DFT results

Task: estimate the DFT-LDA result for the (11-20) surface of CSi3 (P3m1) (10.1 Å film) (remark: doubtful: it includes the strain energy of another functional's geometry).
Answer: surface energy σ 0.78 J/m²

Q: What does MACE-MPA-0 (machine-learned potential) give for a Ge3C(11-20) slab (No. 187) (9.0 Å film)?
A: The surface energy σ is 0.18 J/m².

Q: What does DFT (PBE) give for a NiZnSe2(11-20) slab (No. 166) (3.6 Å film)?
A: The surface energy σ is 0.31 J/m².

Q: What does DFT (PBE) give for a marcasite-type FeSe2(010) slab (8.7 Å film) (remark: doubtful)?
A: The surface energy σ is 0.94 J/m².

Q: What does DFT (PBEsol) give for the (010) surface of SnGeTe2 (Cm) (12.9 Å film)?
A: The surface energy σ is 0.33 J/m².

Q: What does r2SCAN meta-GGA give for the (010) surface of In2GaAl3P3As3 (Cm) (12.1 Å film)?
A: The surface energy σ is 0.81 J/m².

Task: estimate the PET-OMat-S (machine-learned potential) result for a ZrPtSi(010) slab (No. 62) (5.9 Å film).
Answer: surface energy σ 2.11 J/m²

Q: What does DFT (PBEsol) give for the (010) surface of GeSiO4 (P21212) (4.7 Å film) (remark: doubtful: it includes the strain energy of another functional's geometry)?
A: The surface energy σ is 0.81 J/m².

Task: estimate the DFT (PBEsol) result for the (101) surface of AgO (P42/mmc) (11.1 Å film).
Answer: surface energy σ 0.55 J/m²

Q: What does WC give for a Ga2AlNP2(11-20) slab (No. 156) (7.3 Å film) (remark: doubtful: it includes the strain energy of another functional's geometry)?
A: The surface energy σ is 0.64 J/m².

Q: What does DFT-LDA give for the (100) surface of V3B2 (P4/mbm) (11.5 Å film) (remark: doubtful: it includes the strain energy of another functional's geometry)?
A: The surface energy σ is 4.49 J/m².

Q: What does r2SCAN+SOC give for an In2BPSb2(11-20) slab (No. 156) (6.3 Å film) (remark: doubtful: it includes the strain energy of another functional's geometry)?
A: The surface energy σ is 0.36 J/m².

Task: estimate the DFT (PBE) result for a B2NP(11-20) slab (No. 156) (8.6 Å film) (remark: doubtful: it includes the strain energy of another functional's geometry).
Answer: surface energy σ -0.20 J/m²

Q: What does PET-OMat-S (machine-learned potential) give for the (100) surface of theta-Al2Cu (I4/mcm) (6.1 Å film)?
A: The surface energy σ is 1.22 J/m².

Q: What does PET-MAD-S 1.6 (machine-learned potential) give for the (110) surface of Li2PdGa (F-43m) (6.4 Å film)?
A: The surface energy σ is 0.96 J/m².

Q: What does PET-MAD-S 1.6 (machine-learned potential) give for a half-Heusler MgCuBi(110) slab (No. 216) (6.7 Å film)?
A: The surface energy σ is 0.74 J/m².

Task: estimate the DFT (PBEsol) result for the (010) surface of InGaAl2N4 (Cm) (8.1 Å film).
Answer: surface energy σ 1.84 J/m²

Q: What does WC give for a famatinite-type Cu3SbSe4(100) slab (5.6 Å film) (remark: doubtful: it includes the strain energy of another functional's geometry)?
A: The surface energy σ is 0.58 J/m².

Q: What does PET-OMat-S (machine-learned potential) give for a K2NaCl3(110) slab (No. 139) (12.4 Å film)?
A: The surface energy σ is 0.09 J/m².

Q: What does PET-OMAD-S (machine-learned potential) give for a phenacite-type Ge3N4(0001) slab (7.7 Å film)?
A: The surface energy σ is 2.10 J/m².

Task: estimate the PET-OMat-S (machine-learned potential) result for a WP(110) slab (No. 109) (3.4 Å film).
Answer: surface energy σ 1.86 J/m²

Task: estimate the DFT (PBEsol) result for a Ni2AsI(11-20) slab (No. 187) (5.6 Å film) (remark: doubtful: it includes the strain energy of another functional's geometry).
Answer: surface energy σ 0.46 J/m²

Q: What does MEAM (force field) give for a Cu(111) slab (No. 225) (4.2 Å film)?
A: The surface energy σ is 1.15 J/m².
Experiment gives Cu (Fm-3m) a mean surface energy of 1.72 J/m² (at melting point).

Q: What does DFT (PBE) give for a B3 AlSb(110) slab (13.2 Å film)?
A: The surface energy σ is 0.55 J/m².